When TiTaNi₂Al₂Si₂ [Pmm2] is calculated with LDA, the cell volume per atom is 13.2 Å3/atom.